Calculated properties

Q: What does HSE06@PBE give for a two-dimensional structure of MgI2 (magnesium iodide) (+1.6% in-plane uniaxial strain perpendicular to the shortest lattice vector, other dimensions fixed)?
A: The computed band gap is 4.57 eV.

Task: estimate the PBE result for Pt3Se4S2 (R3) (+2% biaxial strain in the (0001) plane, other dimensions held).
Answer: computed band gap 0.00 eV